Calculated properties

bare Mo(110) versus amorphous HfO2 with 6.7 OH per nm², initial uptake of tetrakis(dimethylamido)hafnium after the inhibitor bis(dimethylamino)dimethylsilane (100 Pa; a full layer wherever it stays), precursor at 10 Pa | transition-state theory on rev-vdW-DF2//r2SCAN+rVV10 (no better than guessing on published processes) (remark: this method missed its lab check on sticking probabilities; first steps on ideal surfaces, not a film's selectivity; one patch of a glass that a learned potential made; the limits are for a further step that takes 1 s or no time; this approach missed its lab check on selectivity; uptake on HfO2 is rough; uptake on Mo(110) may be too high) | lower bound on the uptake rate on Mo(110) relative to that on HfO<sub>2</sub> at 150 °C, as log10 -9.8 | lower bound on the uptake rate on Mo(110) relative to that on HfO<sub>2</sub> at 250 °C, as log10 -7.7 | lower bound on the uptake rate on Mo(110) relative to that on HfO<sub>2</sub> at 350 °C, as log10 -6.3 | upper end of the range of log10(rate on Mo(110) / rate on HfO<sub>2</sub>) for uptake at 150 °C -2.2 | upper end of the range of log10(rate on Mo(110) / rate on HfO<sub>2</sub>) for uptake at 250 °C -1.5 | upper end of the range of log10(rate on Mo(110) / rate on HfO<sub>2</sub>) for uptake at 350 °C -1.0